First-principles data

1. AlNbHfC (P63mc, hexagonal): PW91 (remark: doubtful: it includes the strain energy of another functional's geometry) energy relative to the P-3m1 order with 0% unlike pairs -20.66 meV/atom